Calculated properties

SrMg$_6$Ga$_2$ intermetallic in P4/mmm, no. 123, substitutional Cd impurity at the Mg site (site 1 of 3), 1 of 24 replaced by r2SCAN+rVV10 → substitution energy -0.29 eV